{"formula": "silver bismuth sulfide", "sg": "P4/mmm", "xc": "RPBE", "remark": "doubtful: it includes the strain energy of another functional's geometry", "structural energy difference relative to the R3̄m form [meV per atom]": 107.6}
{"formula": "CuAu-ordered InGaSb2", "sg": "P-4m2", "xc": "PBE+D4", "remark": "doubtful: it includes the strain energy of another functional's geometry", "structural energy difference relative to the R3̄m form [meV per atom]": -70.12}
{"formula": "ordered Sc₀.₅Al₀.₅N", "sg": "Pna2₁", "xc": "DFT (PBEsol)", "structural energy difference relative to the R3̄m form [meV per atom]": 49.94}
{"formula": "HfTaO₄", "sg": "P2₁/c", "xc": "revPBE", "remark": "doubtful: it includes the strain energy of another functional's geometry", "structural energy difference relative to the R3̄m form [meV per atom]": -150.3}
{"formula": "L10 NiFe", "sg": "P4/mmm", "xc": "WC", "remark": "doubtful: it includes the strain energy of another functional's geometry", "structural energy difference relative to the R3̄m form [meV per atom]": -89.25}
{"formula": "cadmium chloride", "sg": "P4̄m2", "xc": "PET-MAD-S 1.6+D3(BJ) (machine-learned potential)", "structural energy difference relative to the R3̄m form [meV per atom]": 110.6}
{"formula": "ordered InP₀.₅As₀.₅", "sg": "R3m", "xc": "DFT (PBE)", "structural energy difference relative to the R3̄m form [meV per atom]": -214.7}
{"formula": "copper(II) chloride", "sg": "P4/mmm", "xc": "DFT-LDA", "remark": "doubtful: it includes the strain energy of another functional's geometry", "structural energy difference relative to the R3̄m form [meV per atom]": 180.1}
{"formula": "ordered Sc₀.₅Ga₀.₅N", "sg": "Pna2₁", "xc": "MACE-MPA-0 (machine-learned potential)", "structural energy difference relative to the R3̄m form [meV per atom]": -84.40}
{"formula": "Mg3ZnO4", "sg": "P4/mmm", "xc": "DFT (PBE)", "structural energy difference relative to the R3̄m form [meV per atom]": -1.29}
{"formula": "bismuth selenide", "sg": "Immm", "xc": "DFT-LDA", "remark": "doubtful: it includes the strain energy of another functional's geometry", "structural energy difference relative to the R3̄m form [meV per atom]": 220.4}
{"formula": "2H-AuAlO2", "sg": "P63/mmc", "xc": "DFT (r2SCAN)", "remark": "doubtful: it includes the strain energy of another functional's geometry", "structural energy difference relative to the R3̄m form [meV per atom]": -0.02}
{"formula": "wurtzite magnesium oxide", "sg": "P6₃mc", "xc": "DFT (r2SCAN)", "remark": "doubtful: it includes the strain energy of another functional's geometry", "structural energy difference relative to the R3̄m form [meV per atom]": 49.67}
{"formula": "antimony", "sg": "R3̄m", "case": "P21/m before relaxation", "xc": "rev-vdW-DF2", "remark": "doubtful: it includes the strain energy of another functional's geometry", "structural energy difference relative to the R3̄m form [meV per atom]": 50.60}
{"formula": "Ni₃Fe", "sg": "Fm3̄m", "xc": "EAM (force field)", "structural energy difference relative to the R3̄m form [meV per atom]": 64.68}
{"formula": "ordered Sn₀.₅Ge₀.₅", "sg": "P6₃mc", "xc": "PET-OMAD-S (machine-learned potential)", "structural energy difference relative to the R3̄m form [meV per atom]": -65.53}